Compound & Symmetry & System & Method & Remark & Result & measured \\
\hline
MnGaAl$_{3}$ & Imma, #74 & spins ferromagnetic & DFT (LDA) & - & electronic density of states near the Fermi level (within about 0.2 eV) 0.519 states/eV per atom; spin polarization near E$_{F}$ -2.40 %; largest on-site spin moment 0.261 μ_B & - \\
BaHfSe$_{3}$ & P6$_{3}$/mmc, #194 & on the lattice of BaTiSe3 & DFT (LDA) & doubtful & electronic density of states near the Fermi level (within about 0.2 eV) 0.248 states/eV per atom & - \\
PbHg4S3Se2 & I4mm & - & DFT-HSE06 & - & electronic density of states near the Fermi level (within about 0.2 eV) 0.162 states/eV per atom & - \\
FeMn2Si2 & Immm & - & TM & - & electronic density of states near the Fermi level (within about 0.2 eV) 0.524 states/eV per atom; spin polarization near E$_{F}$ -24.11 %; largest on-site spin moment 2.742 μ_B & - \\
Ni$_{2}$CuSn & Fm$\bar{3}$m, #225 & - & r2SCAN+rVV10 & - & electronic density of states near the Fermi level (within about 0.2 eV) 0.514 states/eV per atom; mean Fermi velocity ⟨v$_{F}$⟩ 6.529 10⁵ m/s & - \\
MnS2 & Fmm2 & - & DFT-PBEsol & - & electronic density of states near the Fermi level (within about 0.2 eV) 0.542 states/eV per atom; mean Fermi velocity ⟨v$_{F}$⟩ 2.661 10⁵ m/s; spin polarization near E$_{F}$ 88.99 %; largest on-site spin moment 1.163 μ_B & MnS2 (pyrite, Pa-3): ordered moment 5 μB (for Mn) \\
MgZrPdZn & F-43m & - & vdW-DF-cx & - & electronic density of states near the Fermi level (within about 0.2 eV) 0.498 states/eV per atom; mean Fermi velocity ⟨v$_{F}$⟩ 3.887 10⁵ m/s & - \\
V$_{2}$P (divanadium phosphide) & I4/mcm, #140 & - & MS-PBEl & - & electronic density of states near the Fermi level (within about 0.2 eV) 0.867 states/eV per atom & - \\
AuCu$_{5}$Sn$_{2}$ & Pmm2, #25 & - & DFT-HSE06 & - & electronic density of states near the Fermi level (within about 0.2 eV) 0.209 states/eV per atom & - \\
In2Te & P63/mmc & on the lattice of In2Se & DFT (LDA) & - & electronic density of states near the Fermi level (within about 0.2 eV) 0.362 states/eV per atom & - \\
Mo$_{2}$Ag$_{2}$CoAl$_{3}$ & P4mm, #99 & - & DFT-PBEsol & - & electronic density of states near the Fermi level (within about 0.2 eV) 0.691 states/eV per atom; spin polarization near E$_{F}$ -9.86 %; shear modulus (VRH average) 64.72 GPa; VRH-averaged elastic modulus E 170.7 GPa; C11 208.4 GPa; C12 164.2 GPa & - \\
SrAg2Si2 & I4/mmm & - & DFT-r2SCAN & - & electronic density of states near the Fermi level (within about 0.2 eV) 0.286 states/eV per atom & - \\
VNi$_{2}$Zn$_{3}$ & P4/mmm, #123 & on the lattice of NbNi2Zn3 & DFT-PBEsol & - & electronic density of states near the Fermi level (within about 0.2 eV) 0.587 states/eV per atom & - \\
TiLiAu & I4mm, #107 & - & mTASK & not the ground state & electronic density of states near the Fermi level (within about 0.2 eV) 0.493 states/eV per atom; mean Fermi velocity ⟨v$_{F}$⟩ 3.816 10⁵ m/s; spin polarization near E$_{F}$ 31.38 %; largest on-site spin moment 1.042 μ_B & - \\
Hf$_{5}$C$_{4}$O & R$\bar{3}$m, #166 & - & DFT-PBEsol & - & electronic density of states near the Fermi level (within about 0.2 eV) 0.267 states/eV per atom & - \\
MoP (molybdenum phosphide) & P6$_{3}$/mmc, #194 & -1% biaxial strain in the (0001) plane & DFT-PBEsol & - & electronic density of states near the Fermi level (within about 0.2 eV) 0.420 states/eV per atom; mean Fermi velocity ⟨v$_{F}$⟩ 6.042 10⁵ m/s; E$_{strained}$ − E$_{unstrained}$ 3.248 meV/atom; half-trace of the in-plane stress tensor (compression negative) -3.740 GPa & - \\
PtNi$_{7}$ & Cmmm, #65 & +2.4% biaxial strain in the (001) plane & DFT-PBEsol & - & electronic density of states near the Fermi level (within about 0.2 eV) 1.647 states/eV per atom; spin polarization near E$_{F}$ -75.95 %; largest on-site spin moment 0.660 μ_B; E$_{strained}$ − E$_{unstrained}$ 9.631 meV/atom; half-trace of the in-plane stress tensor (compression negative) 5.481 GPa & - \\
FeHf$_{2}$Ga$_{2}$ & P4/mbm, #127 & - & DFT-PBEsol & - & electronic density of states near the Fermi level (within about 0.2 eV) 0.600 states/eV per atom; spin polarization near E$_{F}$ -15.63 %; largest on-site spin moment 1.622 μ_B & - \\
HfZrAg$_{8}$ & C2/m, #12 & - & DFT-PBEsol & - & electronic density of states near the Fermi level (within about 0.2 eV) 0.425 states/eV per atom & - \\
TiNiGe$_{4}$ & F222, #22 & - & DFT-PBEsol & - & electronic density of states near the Fermi level (within about 0.2 eV) 0.536 states/eV per atom & - \\
Nb & Im-3m & +5.4% shear strain between [110] and [001] & SCAN & - & electronic density of states near the Fermi level (within about 0.2 eV) 1.467 states/eV per atom; mean Fermi velocity ⟨v$_{F}$⟩ 5.744 10⁵ m/s & - \\
Fe$_{4}$Ni$_{3}$ & I4/mmm, #139 & -1.2% uniaxial strain along [001] & DFT-r2SCAN & - & electronic density of states near the Fermi level (within about 0.2 eV) 0.777 states/eV per atom; spin polarization near E$_{F}$ -66.91 %; largest on-site spin moment 2.867 μ_B; E$_{strained}$ − E$_{unstrained}$ 0.911 meV/atom; uniaxial normal stress (compression negative) -2.070 GPa & - \\
Ti3Pd2PtIn3 & P-62m & +3.6% uniaxial strain along [0001], other dimensions held & DFT-HSE06 & - & electronic density of states near the Fermi level (within about 0.2 eV) 0.296 states/eV per atom; spin polarization near E$_{F}$ -16.83 %; largest on-site spin moment 0.764 μ_B & - \\
Bi$_{2}$GeN & P6$_{3}$/mmc, #194 & - & OFR2 & - & electronic density of states near the Fermi level (within about 0.2 eV) 0.399 states/eV per atom & - \\